First-principles data

h-holmium manganite by revPBE+D3 (remark: 4f moments left out) -> site-resolved spin magnetic moment of Mn 3.06 Bohr magnetons [experiment: ordered moment = 3.5 μB (hexagonal, for Mn, 4.2 K)]